Simulation summary

SnHgCu₂Se₃S (space group Cm); HSE12 (remark: doubtful: it includes the strain energy of another functional's geometry); ΔE_mix vs. I-42m Cu₂HgSnSe₄ and I-42m Cu₂HgSnS₄: 2.551 meV per atom